the Bethe-Salpeter equation for an X-ray absorption spectrum (on r2SCAN's bands) run on disilicon dinitride oxide [Cmc21] finished: BSE absorption cross-section at the first N K-edge peak = 3.86 Mb
the Bethe-Salpeter equation for an X-ray absorption spectrum (on r2SCAN's bands) run on γ-potassium nitrate finished: BSE absorption cross-section at the first N K-edge peak = 7.25 Mb
the Bethe-Salpeter equation for an X-ray absorption spectrum (on r2SCAN's bands) run on H4 N12 P6 Sr1 [Fmm2] (remark: at one of N's 4 sites) finished: BSE absorption cross-section at the first N K-edge peak = 2.59 Mb
the Bethe-Salpeter equation for an X-ray absorption spectrum (on r2SCAN's bands) run on In1 Mg2 N4 Sb1 [Pmn21] (remark: at one of N's 3 sites) finished: BSE absorption cross-section at the first N K-edge peak = 2.09 Mb
the Bethe-Salpeter equation for an X-ray absorption spectrum (on r2SCAN's bands) run on magnesium cyanamide [R-3m], element: N finished: BSE absorption cross-section at the first N K-edge peak = 4.52 Mb